atomic Ti adsorbed on Al-terminated γ-TiAl(110) precovered with 15.3 Al per nm², 1.37 nm² cell | r²SCAN+rVV10//rev-vdW-DF2 (remark: the same calculation in rev-vdW-DF2 missed its lab check on clean surfaces; the energy of spin polarization is rev-vdW-DF2's; the slab's lower magnetic state isn't used) | E_f vs. bulk Ti: 0.64 eV | adsorption energy penalty vs. the clean surface (positive = weaker binding): 0.03 eV
polar orthorhombic (Pca21) ZrO2 with Zn on 3.12% of the cation sites and compensating vacancies on 1.56% of the O sites, (111) film at 0% biaxial strain, one quasi-random Zr31ZnO63 cell, uniform polarization reversal with the polar and spacer layers swapping roles | DFT-LDA (remark: not checked against measurements) | polarization switching barrier: 38.0 meV per formula unit | end-point energy difference of the switching path (final minus initial) at fixed dopant arrangement: 20.9 meV per formula unit | spontaneous polarization P_s (half the switched charge along c): 51.8 μC cm⁻²
amorphous oxide of In and Ga in the atomic ratio 1:2, O atom (bonded to 1 In and 2 Ga; 2.84 Å from the defect) at an O vacancy with one H 2.7 Å away (charge -1; as H on metal; the missing O was bonded to 1 In and 2 Ga; the metals nearest to the vacant site are Ga at 0.8 Å, In at 2.3 Å, Ga at 2.8 Å, Ga at 3.2 Å and Ga at 3.5 Å) | LAK on r²SCAN geometries (remark: such values missed their lab check; a learned potential made the glass; metals trap two of the electrons, and in HSE06 such forms are almost never as stable as charge +1) | ¹⁷O C_Q: 4.76 MHz
the aqueous cleavage of the Si-O bond of Si(OH)3-OB(OH)3⁻ (a cluster model of borosilicate glass) by H3PO4 with H3O⁺, 3 further explicit waters, etchant at 1 mol/L, its parts already together, an alternative to the lowest path found, associative path | ωB97M-V/C-PCM//B3LYP-D4 (remark: this method missed its lab check) | ΔG‡(25 °C, largest rise from reactants or any earlier minimum): 66.2 kJ mol⁻¹
reaction Al(C₂H₅)* + H* → Al* + C₂H₆* on Al/Ru-terminated RuAl(110) | rev-vdW-DF2 | Al-C bond length in the transition state (breaking bond): 2.71 Å | TS C···H distance (bond formation): 1.49 Å | magnitude of the imaginary vibrational wavenumber at the saddle point, slab kept rigid: 899 cm⁻¹ | q_Bader(ads) at the TS: 0.76 e | zero-point energy contribution to the forward activation barrier: -0.05 eV
reaction Ru(EtCp)(dmpd)* → Ru(CH3C(CH2)CHC(CH2)CH2)(EtCp)* + H* on Ru(10-15) precovered with 5.9 CO per nm², 1.69 nm² cell, dmpd: 2,4-dimethylpentadienyl | harmonic transition-state theory on rev-vdW-DF2 (remark: this method missed its lab check on clean surfaces' barriers; may be too fast, as any rise to the separated fragments isn't counted) | base-10 logarithm of the forward reaction rate constant in s⁻¹ at 200 °C: 5.0 | base-10 logarithm of the forward reaction rate constant in s⁻¹ at 300 °C: 6.5 | base-10 logarithm of the forward reaction rate constant in s⁻¹ at 400 °C: 7.5
NiCl₂(101̄4), ligand transfer Cl* + Sn(acac)2 → acac* + SnCl(acac), which hands acac to a top Ni atom (originally bonded to 5 Cl), surface unit cell of 1.44 nm² | HSE06-D3(BJ)//r²SCAN+rVV10 (remark: not checked against measurements) | ΔE_rxn (separated reactants → separated products): -0.29 eV
hydroxylated α-Al₂O₃(0001) slab carrying 15.3 bridging OH groups per square nanometer of surface, O atom (in CH3AlClO3; bonded to C and O; accepting an H bond from O) of the adsorbed product of the step O-AlMeCl* + O3 → O-AlCl(OOOMe)* (earlier: AlMe2Cl monomer binds at O-H and loses Me as CH4), at a coverage of 0.73/nm² | HSE06 ΔSCF on r²SCAN+rVV10 geometries (remark: not checked against measurements; the product may have lower forms; less sure, as electrons probably drifted into a level that the hole pulls down) | O 1s BE shift (reference: O attached to O in O₃ vapor): -4.17 eV
Ge(110) with a single hydrogen atom chemisorbed on each first-layer germanium atom, etch step (*Ge)(*GeH)GeF2 + F2(g) → (*GeH)GeF3 + *GeF (F2 breaking the Ge-Ge back bond; once the site has reacted with 1 HF), 1.36 nm² supercell | r²SCAN+rVV10 | change in outward dipole moment per cell after the reaction step and removal of any gaseous product, relative to the surface before the step: -0.49 e Å
an O vacancy with added S near the interface of amorphous ZrO2 on amorphous Al2O3, 0.1 Å into the amorphous Al2O3 from interface 1 | HSE06 hybrid DFT (remark: one site in one model; this method missed its lab check) | (+2/0) charge transition level above the a-ZrO₂ VBM: 2.22 eV
a Ga vacancy near the interface of HfO2 on GaN(0001), 4.2 Å into the GaN from interface 2, the N face, (000-1), of GaN against HfO2, at a site bonded to 4 N, Fermi level at the VBM of GaN, against α-Ga | HSE06 hybrid DFT (remark: one site in one model; a hybrid's energy for a metal is a doubtful reference; not checked against measurements) | formation energy for a defect charge of 0: 7.82 eV | formation energy for a defect charge of -1: 9.14 eV | formation energy for a defect charge of -2: 10.73 eV | formation energy for a defect charge of -3: 12.76 eV
12.5 cat.% La + 6.25 cat.% Si co-doped tetragonal HfO₂ (P42/nmc) with compensating O vacancies on 3.12% of O sites, zero stress, one Hf₂₆La₄Si₂O₆₂ special quasirandom structure (SQS) | DFT (PBEsol) (remark: not checked against measurements; the tetragonal cell is distorted, and is tetragonal only on average) | calculated band gap (counting any defect levels): 4.0 eV
layered hexagonal Zn₀.₆₇Mg₀.₃₃O with Y donors on 12.5% of the cation sublattice and compensating metal-site vacancies on 6.25% of it, flat layers imposed, zero stress, one Zn₂₃Mg₁₆Y₆O₄₈ special quasirandom structure (SQS) | HSE06 on r²SCAN+rVV10 geometries (remark: this method missed its lab check) | calculated band gap (counting any defect levels): 2.9 eV
polar orthorhombic HfO₂ (space group Pca2_1) with 6.25% of the cations replaced by Mg and 6.25% by W, at zero stress, single quasirandom Hf₂₈Mg₂W₂O₆₄ supercell without domain walls, tensor axes: 1 long axis, 3 along P (P = 0 in fluorite) | DFT (PBEsol) (remark: not checked against measurements) | piezoelectric modulus d33: -2.0 pm/V | piezoelectric modulus d31: -4.6 pm/V | piezoelectric modulus d32: -1.5 pm/V | piezoelectric modulus d15: -3.7 pm/V | piezoelectric modulus d24: 8.0 pm/V | d33,f piezo coefficient of a clamped thin film (c-axis direction): -3.78 pm/V
Ti5Si3 (space group P63/mcm), He trapped at a vacancy of Ti, the lowest of the inequivalent Ti sites, He next to 8 Ti and 6 Si, including the vacancy's formation, He taken from He gas, removed Ti referred to the pure element | RPBE on rescaled r²SCAN geometries (remark: not checked against measurements) | dissolution energy neglecting zero-point vibrations: 4.15 eV | heat of solution with the ZPE correction calculated in r2SCAN: 4.23 eV
gas-phase reaction InH2(CF3) → InH + CHF3 | transition-state theory on PBE0-D3(BJ) (remark: not checked against measurements) | log10 of the high-pressure-limit unimolecular rate constant k∞ in s⁻¹ at 400 °C: -2.6
MFM capacitor at V = 0 (film: Pca21 ZrO₂ (001), both electrodes: Mo (110)), 8 cation planes thick, bcc Mo strained to fit the film, abrupt single-domain model, polarization counted from cubic fluorite, with 1/2 O removed for each outermost cation at its top interface, polarized toward the top interface | LDA on r²SCAN+rVV10 geometries (remark: not checked against measurements) | change in the top electron barrier on going from the stoichiometric to the off-stoichiometric interface: -0.29 eV
antipolar orthorhombic (Pbca) HfO2 with Gd on 12.5% of the cation sites and compensating vacancies on 3.12% of the O sites, clamped to the polar phase's (001) plane at 0% biaxial strain, in its own lowest orientation, one quasi-random Hf28Gd4O62 cell | r²SCAN+rVV10 | effective coordination number of gadolinium: 6.7 | d_mean(Gd), bond length: 2.316 Å | effective coordination number of hafnium: 6.6 | d_mean(Hf), bond length: 2.128 Å | effective coordination number of oxygen: 3.4 | d_mean(O), bond length: 2.140 Å
barium metastannate (space group Pm3̄m), (110) facet, cubic perovskite structure, 17.5 Å slab, with a stepped cut in a cell of 5.84 × 8.27 Å | r2SCAN meta-GGA (remark: may depend on the slab's thickness; may be a surface state) | E_vac − E_HOMO: 6.35 eV
reaction Al(acac)* → Al* + acac* on Al/Cu-terminated θ-CuAl2(101), acac: acetylacetonate | harmonic transition-state theory on optB88-vdW//rev-vdW-DF2 (remark: the same calculation in rev-vdW-DF2 missed its lab check on barriers; DFT didn't follow the whole path) | base-10 logarithm of the forward reaction rate constant in s⁻¹ at 200 °C: 6.3 | base-10 logarithm of the forward reaction rate constant in s⁻¹ at 300 °C: 7.6 | base-10 logarithm of the forward reaction rate constant in s⁻¹ at 400 °C: 8.6 | log₁₀(k_−1/s⁻¹), reverse step, per site with θ = 1 for each reacting adsorbate, T = 300 °C: 8.0
otherwise H-covered 3C-SiC(001)-2×1, reaction CH3* + H* → CH2* + H2(g) (elimination from an adsorbed fragment; the group's H leaves with the other site's H) at the two atoms of one dimer (Si-CH3 and Si-H), 1.52 nm² cell | RPBE//r²SCAN+rVV10 (remark: not checked against measurements; a structure isn't fully relaxed; its electronic state is in doubt) | net reaction energy to the desorbed, separated products: 3.14 eV | product desorption energy: -0.03 eV
a 2-atom Nb cluster on monolayer 1T-SnS2, lowest form found, including any reaction with the surface | rev-vdW-DF2 (remark: the same calculation in r2SCAN+rVV10 missed its lab check; it reacts with the surface, and a lower structure may well be missing) | E_b/n relative to isolated adatoms (positive = attractive): 0.70 eV | energy per atom above the bulk-metal reference: -0.08 eV
formation of CH₃N(CH₂)NH₂* and H* from (CH₃)₂NNH₂* on the Mo(110) slab with EtCp preadsorbed at a surface density of 2.3 nm⁻², 1.75 nm² surface supercell | harmonic transition-state theory on RPBE//rev-vdW-DF2 (remark: any barrier to entering the layer is left out; may be too fast, as any rise to the separated fragments isn't counted) | base-10 logarithm of the reaction probability per incident gas molecule at 300 °C, if not blocked by the layer: -23.9
first intermediate in the aqueous cleavage of the Ge-Ge bond of Ge(OH)-Ge at a corner of a ten-atom cage cut from germanium and capped with H, as on a (111) face (a cluster model of germanium) by water, 3 further explicit waters, in pure water, associative path; at this point: adduct | ωB97M-V/SMD//B3LYP-D4 | Ge(central)–Ge(leaving) Wiberg index: 0.93 | intrinsic atomic orbital partial charge on the central germanium atom: 0.65 e | IAO charge on the leaving Ge: 0.14 e